Simulation summary

Compound, Symmetry, System, Theory, Remark, Result, experiment
RhCuK₂Br₆, #148, no spin, r²SCAN+rVV10, -, average volume per atom 26.0 Å³/atom, -
K₂Ba(OH)₂S·6H₂O, #99, -, r²SCAN+rVV10, -, net magnetization 0.00 μ_B/atom, -
GaMn₃C, #221, -, r²SCAN, -, formation enthalpy -0.16 eV/atom, -
KAgTe, Pnma, -, r²SCAN+rVV10, -, mass density 5.36 g cm⁻³; energy relative to the most stable decomposition products 12 meV per atom; atomization energy per atom 2.93 eV/atom, -
Li₃B₅O₉, #5, -, r²SCAN, -, average volume per atom 12.1 Å³/atom, -
Ti₄As₃, #220, -, "PBEsol+DMFT at 600 K with a fixed double counting, paramagnetic", -, paramagnetic DMFT band gap 0.0 eV; DMFT quasiparticle mass enhancement m*/m_b 1.2; Sommerfeld coefficient γ per formula unit from DMFT 19.0 mJ/(mol K²); maximum DMFT instantaneous local moment √⟨m_z²⟩ 1.66 μ_B; largest screened local moment along one axis from paramagnetic DMFT 0.2 μ_B, -
HfCaTlF₇, #63, -, r²SCAN0, -, theoretical minimum direct energy gap 7.74 eV; theoretical electronic band gap E_g with SOC included 7.39 eV; mass density 5.72 g cm⁻³; energy relative to the most stable decomposition products -4 meV per atom, -
UGeTe, #139, -, r²SCAN, -, net magnetization 0.00 μ_B/atom, -
Sc₂SeS₂, #71, -, "derived from diffusion Monte Carlo on cohesion (with LDA's fixed nodes, against r²SCAN+rVV10)", -, downward DMC correction to the cohesive energy 0.34 eV/atom, -
Mg₂OF₂, #164, -, r²SCAN+rVV10, -, mass density 3.29 g cm⁻³; energy relative to the most stable decomposition products 83 meV per atom; atomization energy per atom 5.10 eV/atom, -
CdRh₂Sm₂, #127, -, r²SCAN, -, mass density 9.44 g cm⁻³; energy relative to the most stable decomposition products 20 meV per atom; DOS at E_F 0.62 per eV per atom, -
TiK₂As₂, #72, -, GGA-PBE, -, mass density 2.85 g cm⁻³; energy relative to the most stable decomposition products -32 meV per atom; atomization energy per atom 3.25 eV/atom, -
Cu₄Pt₅Sb, #83, -, r²SCAN, -, formation enthalpy -0.23 eV/atom, -
CuTlRb₂F₆, #225, -, r²SCAN, -, highest magnetic moment on any atom 1.03 μ_B; μ_0M 0.00 T; ferromagnetic stabilization energy relative to the lowest competing magnetic order -93 meV per magnetic atom, -
Ni₃CsSe₄, #191, -, r²SCAN, -, average volume per atom 26.2 Å³/atom, -
Rb2GdGaSi4O12, C2/c, -, r²SCAN, the magnetic order is undecided, net magnetization 0.00 μ_B/atom, -
AlAsO4, P2/c, -, r²SCAN, -, net magnetization 0.00 μ_B/atom, -
ZnMnBaP₂, #129, -, r²SCAN, -, mass density 4.98 g cm⁻³; energy relative to the most stable decomposition products 14 meV per atom; atomization energy per atom 3.64 eV/atom, -
Li3Fe3Mo2O12, I-4m2, -, r²SCAN+U, -, formation enthalpy -1.87 eV/atom, -
CsSbP₂O₈, #147, -, r²SCAN, -, net magnetization 0.00 μ_B/atom, -
cubic BaTiO3, Pm-3m, -, GGA-PBE, -, mass density 5.96 g cm⁻³; energy relative to the most stable decomposition products 13 meV per atom; atomization energy per atom 6.40 eV/atom, density = 6 g/cm³ (cubic perovskite)
Ca4Fe3CrO8, P-42m, -, r²SCAN, -, average volume per atom 12.2 Å³/atom, -
HfMn3Rh3Pd, R-3m, -, r²SCAN, -, net magnetization 1.74 μ_B/atom, -
U₂CsTe₆, #71, -, GGA-PBE, -, highest magnetic moment on any atom 2.11 μ_B; μ_0M 0.14 T; magnitude of the spin polarisation of the Fermi-level density of states 92 %; ferromagnetic stabilization energy relative to the lowest competing magnetic order 0.0 meV per magnetic atom, -